Calculated properties

RbAuS (Cmcm), constrained to the KAuS lattice | DD-RSH-CAM | calculated bandgap energy 3.7 eV
NaSr2LaSe4 (P2/m), ε_biax = -1.5% in the (001) plane, all other strains zero | DFT-HSE06 | calculated bandgap energy 2.2 eV
CsYMgSe3 (Cmcm) | DFT-HSE06 | calculated bandgap energy 3.4 eV
AlSeCl7 (P1), pressurized to 8 GPa | TASK | calculated bandgap energy 3.5 eV
LiCuS (P63/mmc) | DFT-HSE06 | calculated bandgap energy 2.2 eV; vs experimental value: LiCuS (phase not stated): optical gap 2.0 eV (assuming indirect transition, sputtered film, optical transmission and reflection)
Cd2HfO4 (C2/m) | r2SCANh | calculated bandgap energy 3.1 eV
Si3C (P-3m1), [11-20] axis strained by +3%, remaining dimensions unchanged | HSE12s | calculated bandgap energy 0.0 eV
dipotassium diselenide (KSe) (Cmce) | rMGGAC | calculated bandgap energy 2.4 eV